Q: What does r2SCAN give for the neutral Ru self-interstitial (Ruᵢ) in tetragonal Ca₂RuRh₃Si₄ in P-4m2 (30 atoms/cell)?
A: The electronic DOS in a window of about ±0.4 eV centered on the Fermi energy is 0.366 states/eV per atom.

Q: What does PET-OMat-S (machine-learned potential) give for a neutral Al antisite on the Ni site (Al_Ni) in tetragonal VNi₂Al in P4/mmm (32-atom supercell, elemental reference states)?
A: The formation energy is 0.73 eV.

Task: estimate the PBEsol result for orthorhombic Li₂SnO₃ in Cmc2₁.
Answer: ΔEf -1.84 eV/atom

Task: estimate the HSE06 result for Ru substituting for Hf (Ru_Hf) in tetragonal HfGeO₄ in I4₁/a (Ru doping level: 12.5%).
Answer: calculated largest energy gap near the Fermi level 2.393 eV, calculated HOMO-LUMO gap 2.393 eV and net spin magnetization integrated over the cell 2 Bohr magnetons

Task: estimate the r²SCAN+SOC result for a neutral Nb vacancy (next to 4 Nb and 4 Ti) in TiNb3 in Fm-3m (32-atom cell, Ti-rich) (remark: doubtful).
Answer: formation energy 2.29 eV

Q: What does HSE06 give for stannite Cu₂FeSnS₄ (remark: not the ground state)?
A: The largest atomic spin magnetic moment is 3.381 Bohr magnetons.

Q: What does HSE06 give for the (100) surface of LaAu2GaSi in P4/nmm (10.8 Å film)?
A: The electronic DOS in a window of about ±0.2 eV centered on the Fermi energy is 0.358 states/eV per atom.

Task: estimate the r2SCAN result for the (100) surface of tetragonal BaMgO₂ in P4/nmm (7.8 Å thin film).
Answer: calculated smallest valence-to-conduction band gap at the same k-point 3.313 eV

Task: estimate the LDA result for In3Al2B3P8 in P222.
Answer: calculated E_gap 0.47 eV

Task: estimate the PBEsol result for CaYS2 in P4/mmm.
Answer: electronic DOS in a window of about ±0.2 eV centered on the Fermi energy 0.277 states/eV per atom, average vF 8.190 10⁵ m/s, G_Hill 53.00 GPa, Young's modulus (Voigt–Reuss–Hill average) 131.0 GPa, elastic stiffness coefficient c11 148.7 GPa and elastic stiffness coefficient c12 80.09 GPa

Q: What does r2SCAN give for a neutral Sb monovacancy (V_Sb) (next to 4 La and 2 Y) in orthorhombic La₃YSb₄ in Cmmm (32 atoms/cell)?
A: The average nearest-neighbor outward relaxation at the defect site is 0.077 Å and the displacement d_max of the most displaced host atom is 0.130 Å.

Q: What does r²SCAN+D3(BJ)-ATM give for an ultrathin sheet of monoclinic Hf₄SSe₆Te in Cm (thickness of 2 layers)?
A: The ionisation energy is 5.46 eV.

Task: estimate the MACE-MPA-0 (machine-learned potential) result for Ba substituting for Y in perovskite YGaO3 in Pnma (1 in 8).
Answer: substitutional energy 4.33 eV

Q: What does optB88-vdW give for orthorhombic TaW₃Se₆Te₂ in Pmm2?
A: The electronic DOS in a window of about ±0.4 eV centered on the Fermi energy is 0.265 states/eV per atom.

Task: estimate the MACE-MPA-0 (machine-learned potential) result for monoclinic YSc₂WHf₃N₈ in C2/m.
Answer: G_Hill 132.8 GPa, Young's modulus (Voigt–Reuss–Hill average) 327.7 GPa, highest Γ-point phonon frequency of the simulation cell 623.1 cm-1, enthalpy of mixing ΔH_mix from the R-3m end members Sc₃WHf₃N₈ and Y₃WHf₃N₈ 17.26 meV per atom, Poisson's ratio (Hill) 0.233 and longitudinal sound velocity vl (polycrystalline) 6.497 km/s

Task: estimate the SOGGA result for the (110) surface of orthorhombic GaVO₄ in Cmcm (4.6 Å thin film).
Answer: ionisation energy 8.26 eV

Q: What does PBEsol give for the (110) surface of M-type GdTaO4 in C2/c (4.8 Å film)?
A: The total magnetic moment per atom is 1.17 μB/atom.

Task: estimate the PBEsol result for Ga substituting for Al (Ga_Al) (site 1 of 3) in orthorhombic Ca₂IrPt₃Al₄ in C222 (1 in every 12 substituted).
Answer: substitutional energy 0.35 eV

Task: estimate the HSE06 result for H substituting for O (H_O) (4-fold site) in ferroelectric orthorhombic HfO₂ (1 in every 16 substituted) (remark: doubtful: it includes the strain energy of another functional's geometry).
Answer: substitutional energy 6.36 eV

Task: estimate the PBEsol result for a neutral Te monovacancy (V_Te) (site 3 of 3) in monoclinic Hf₂Pt₂Se₅Te₃ in Pm (24 atoms/cell).
Answer: electronic DOS in a window of about ±0.4 eV centered on the Fermi energy 0.292 states/eV per atom

Q: What does N12 give for the (11-20) surface of rhombohedral Mg₂Zn₃S₄Te in R3m (7.9 Å thin film)?
A: The EA is 3.15 eV.

Task: estimate the LDA result for Ga substituting for In (Ga_In) in hexagonal InSn in P-6m2 (1 in every 18 substituted) (remark: doubtful: it includes the strain energy of another functional's geometry).
Answer: substitutional energy 0.20 eV

Task: estimate the r²SCAN+rVV10 result for Co substituting for Al (Co_Al) (site 2 of 2) in D022 NbAl₃ in I4/mmm (1 in every 27 substituted) (remark: doubtful).
Answer: net spin magnetization integrated over the cell 2.424 Bohr magnetons

Q: What does PBEsol give for trigonal HfTiGe in P31m?
A: The electronic DOS in a window of about ±0.4 eV centered on the Fermi energy is 0.645 states/eV per atom.

Task: estimate the SCAN result for Te substituting for Nb (Te_Nb) in ferroelectric LiNbO₃ in R3c (Te doping level: 12.5%) (remark: doubtful).
Answer: net spin magnetization integrated over the cell 0.481 Bohr magnetons and largest atomic spin magnetic moment 0.102 Bohr magnetons

Task: estimate the r2SCAN result for the (11-20) surface of rhombohedral SrPbSe₂ in R-3m (8.7 Å thin film).
Answer: calculated smallest valence-to-conduction band gap at the same k-point 2.239 eV

Q: What does r2SCAN give for Ge substituting for In (Ge_In) (site 2 of 4) in tetragonal In₇P₅As₂ in I-4m2 (1 in every 14 substituted) (remark: doubtful)?
A: The substitutional energy is 1.38 eV.

Q: What does rSCAN give for monoclinic Pb₄STe₃ in C2/m (remark: doubtful: it includes the strain energy of another functional's geometry)?
A: The ΔEf is -0.53 eV/atom.

Task: estimate the r2SCAN result for the (100) surface of tetragonal HgZn₂Te₃ in I-4m2 (4.4 Å thin film).
Answer: γ_surf 0.21 J/m2

Q: What does r²SCAN+rVV10 give for Zr substituting for Ta (site 1 of 2) in TaNbAsP in Pc (1 in 8) (remark: doubtful)?
A: The substitutional energy is -0.78 eV.

Q: What does HSE06 give for the (010) surface of monoclinic ZrVS₄ in Pc (12.0 Å thin film)?
A: The ionisation energy is 6.24 eV.

Task: estimate the PBEsol result for a neutral Ga monovacancy (V_Ga) (10-fold site) in rhombohedral Mg₆Ga₅N in R-3c (24 atoms/cell).
Answer: electronic DOS in a window of about ±0.4 eV centered on the Fermi energy 0.241 states/eV per atom